DFT results

Task: estimate the PBEsol result for the (100) face of Rh4Pt (space group I4/m) (9.0 Å film).
Answer: average DOS within approximately ±0.2 eV of the Fermi level 1.549 states/eV per atom

Q: What does HSE06 give for a (010)-oriented film of CaAuZn2 (about 10 Å thick (on the ordered crystal's own axes), with Mg for the outermost Ca) (remark: doubtful)?
A: The average DOS within approximately ±0.2 eV of the Fermi level is 0.423 states/eV per atom.

Q: What does r2SCAN give for a (101)-oriented film of Mg3Zr4 (about 9 Å thick ({771} on the underlying cubic axes), with Cd for the outermost Mg)?
A: The average DOS within approximately ±0.2 eV of the Fermi level is 1.012 states/eV per atom.

Task: estimate the HSE06 result for a (11-20)-oriented film of SrAl2H2 (about 14 Å thick, with Cl for the outermost H).
Answer: average DOS within approximately ±0.2 eV of the Fermi level 0.158 states/eV per atom

Task: estimate the r2SCAN result for the (110) face of Ti3FeIr2 (space group P4/mmm) (8.2 Å film) (remark: doubtful).
Answer: average DOS within approximately ±0.2 eV of the Fermi level 0.651 states/eV per atom, spin polarisation near the Fermi level -22.39 % and largest atomic spin magnetic moment 2.590 μB

Q: What does r2SCAN give for Ca4RhAu3 (space group R-3m)?
A: The average DOS within approximately ±0.2 eV of the Fermi level is 0.480 states/eV per atom.

Q: What does optPBE-vdW give for a (11-20)-oriented film of MgSc2Au4In (about 12 Å thick ({110} on the underlying cubic axes), with Al for the outermost In)?
A: The average DOS within approximately ±0.2 eV of the Fermi level is 0.553 states/eV per atom.

Q: What does PBEsol give for a (110)-oriented film of PdSn (about 10 Å thick, with Pb for the outermost Sn)?
A: The average DOS within approximately ±0.2 eV of the Fermi level is 0.367 states/eV per atom.

Task: estimate the r2SCAN result for the (0001) surface of Pd (space group R-3m) (13.6 Å film).
Answer: average DOS within approximately ±0.2 eV of the Fermi level 2.151 states/eV per atom

Task: estimate the PBEsol result for the (010) face of VMo4 (space group C2/m) (6.6 Å film).
Answer: average DOS within approximately ±0.2 eV of the Fermi level 1.109 states/eV per atom

Q: What does PBEsol give for PdCo2Ge2 (space group P4/mbm)?
A: The average DOS within approximately ±0.2 eV of the Fermi level is 0.576 states/eV per atom.

Q: What does PBEsol give for the (100) face of NiCu2Si (space group I-4m2) (9.0 Å film)?
A: The average DOS within approximately ±0.2 eV of the Fermi level is 0.451 states/eV per atom.

Q: What does LDA give for the (101) surface of LaNi4Si2 (space group I4/mcm) (12.8 Å film)?
A: The average DOS within approximately ±0.2 eV of the Fermi level is 0.656 states/eV per atom.

Task: estimate the PBEsol result for the (100) surface of HfPd2Au6 (space group C2/m) (11.7 Å film).
Answer: average DOS within approximately ±0.2 eV of the Fermi level 0.446 states/eV per atom

Task: estimate the HSE06 result for the (11-20) face of Co2AgAl (space group P3m1) (4.0 Å film).
Answer: average DOS within approximately ±0.2 eV of the Fermi level 0.333 states/eV per atom, spin polarisation near the Fermi level 16.97 % and largest atomic spin magnetic moment 2.296 μB

Q: What does r2SCAN+SOC give for ZrCoC (space group P-62m)?
A: The average DOS within approximately ±0.2 eV of the Fermi level is 0.334 states/eV per atom, the largest atomic spin magnetic moment is 1.208 μB and the maximum magnitude of the site-projected orbital moment is 0.040 μB.

Q: What does TM give for the (100) face of SrPt2GaGe (space group P4/nmm) (4.3 Å film) (remark: doubtful)?
A: The average DOS within approximately ±0.2 eV of the Fermi level is 0.450 states/eV per atom.

Q: What does r2SCAN+SOC give for the (001) face of CaIn3Bi2 (space group C2/c) (13.2 Å film)?
A: The average DOS within approximately ±0.2 eV of the Fermi level is 0.356 states/eV per atom.

Task: estimate the PBEsol result for the (110) face of Au4Ag4Sn (space group I4/mmm) (18.9 Å film) (remark: doubtful).
Answer: average DOS within approximately ±0.2 eV of the Fermi level 0.295 states/eV per atom

Q: What does LDA give for the (001) face of MoAl (space group Fd-3m) (9.3 Å film) (remark: doubtful)?
A: The average DOS within approximately ±0.2 eV of the Fermi level is 0.514 states/eV per atom.

Q: What does r2SCAN give for the (010) face of In3Al2P5 (space group C2/m) (7.5 Å film)?
A: The average DOS within approximately ±0.2 eV of the Fermi level is 0.227 states/eV per atom.

Q: What does optB86b-vdW give for the (110) face of MnRh2Al (space group Fm-3m) (4.2 Å film)?
A: The average DOS within approximately ±0.2 eV of the Fermi level is 0.888 states/eV per atom and the largest atomic spin magnetic moment is 3.750 μB.

Q: What does OFR2 give for LaPdCuSn2 (space group P4/nmm)?
A: The average DOS within approximately ±0.2 eV of the Fermi level is 0.438 states/eV per atom.

Q: What does OFR2 give for MoPd2 (space group R-3m)?
A: The average DOS within approximately ±0.2 eV of the Fermi level is 1.063 states/eV per atom and the Fermi-surface average of vF is 4.148 10⁵ m/s.